First-principles data

Pd2Al3 (space group P-3m1) (D5_13, shear on the (11-20) plane in the [0001] direction, remaining stresses relaxed to zero) was studied in DFT (r2SCAN) (remark: the indices depend on the axes' setting, which may be turned 180° about c from the usual one), where its small-strain shear modulus equals 73 GPa.
Ni2Si (space group Pnma) (Co2Si structure with b < a < c, sheared on the (010) plane in the [001] direction, remaining stresses relaxed to zero) was studied in DFT (r2SCAN), where its small-strain shear modulus equals 66 GPa.
Within DFT (r2SCAN), WC (space group P-6m2) (WC-type structure, in shear on (11-20) along [0001], other stresses relaxed) is found to have a small-strain shear modulus of 318 GPa.
Within DFT (r2SCAN), ZrN (space group Fm-3m) (pure shear stress on the (111) plane in the [1-10] direction) is found to have a small-strain shear modulus of 172 GPa.
PdSi (space group Pnma) (MnP structure with b < a < c, sheared on the (001) plane in the [010] direction, remaining stresses relaxed to zero) was studied in DFT (r2SCAN), where its small-strain shear modulus equals 87 GPa.